DFT results

compound, symmetry, case, method, remark, result, measured
palladium, No. 227, "(001) face, 4.8 Å film", r2SCAN, -, WF 4.88 eV, Pd (Fm-3m): work function = 5.12 eV (given as chemical potential of solid metal)
La4BiSb, I4mm, "Sn substituting for Sb, 1 in 5", PBEsol, doubtful: it includes the strain energy of another functional's geometry, substitutional energy 0.93 eV, -